Simulation summary

Formula  Case  Theory  Remark  Result
bare TiN(100)  reaction RuO4 → RuO3* + O* at a full inhibitor layer of thiophene (bound by thiophene → C4H3S* + ½ H2; 3.9 per nm²), less one molecule per cell,, 1.78 nm² cell  r²SCAN+rVV10  an unconfirmed saddle; other bonds change too  reacting Ru-O distance at the transition state 2.81 angstrom; reacting O-Ti distance at the transition state 1.69 angstrom
amorphous SiO2 film surface with an areal OH density of 4.1/nm²  reaction [C4H7O2]* + Ru(tmm)(CO)3 → [C4H7O2]Ru(tmm)(CO)2* + CO (Ru(tmm)(CO)3 = tricarbonyl(trimethylenemethane)ruthenium) at a full inhibitor layer of butanoic acid (bound by nPrCOOH + OH* → C4H7O2* + H2O; 3.4 per nm²), supercell area of 1.45 nm²  r²SCAN+rVV10  an unconfirmed saddle; one patch of a glass that a learned potential made; the slab has a lower form  reacting Ru-O distance at the transition state 2.63 angstrom; reacting Ru-C distance at the transition state 2.80 angstrom
amorphous TiO2 film surface with an areal OH density of 4.1/nm²  reaction Ru(tmm)(CO)3 → Ru(tmm)(CO)2* + CO (Ru(tmm)(CO)3 = tricarbonyl(trimethylenemethane)ruthenium) at a full inhibitor layer of 3-hexyne (bound by hexyne + H* → C6H11*; 2.7 per nm²), less one molecule per cell,, supercell area of 1.46 nm²  r²SCAN+rVV10  an unconfirmed saddle; one patch of a glass that a learned potential made  reacting Ru-O distance at the transition state 2.58 angstrom; reacting Ru-C distance at the transition state 2.67 angstrom
Cu(111) (clean surface)  reaction RuO4 → RuO3* + O* at a full inhibitor layer of ethanol (bound by EtOH → C2H5O* + ½ H2; 4.7 per nm²), less one molecule per cell,, supercell area of 1.48 nm²  r²SCAN+rVV10  an unconfirmed saddle; the inhibitors move aside, over an unknown barrier  reacting Ru-O distance at the transition state 2.07 angstrom; reacting Ru-Cu distance at the transition state 2.60 angstrom; reacting O-Cu distance at the transition state 2.40 angstrom
Ru(0001) (clean surface)  reaction [C2H3O2]* + Ru(dmbd)(CO)3 → [C2H3O2]Ru(dmbd)(CO)2* + CO (Ru(dmbd)(CO)3 = tricarbonyl(2,3-dimethylbutadiene)ruthenium) at a full inhibitor layer of acetic acid (bound by AcOH → C2H3O2* + ½ H2; 7.6 per nm²), supercell area of 1.57 nm²  r²SCAN+rVV10  an unconfirmed saddle  reacting Ru-O distance at the transition state 2.59 angstrom; reacting Ru-C distance at the transition state 2.68 angstrom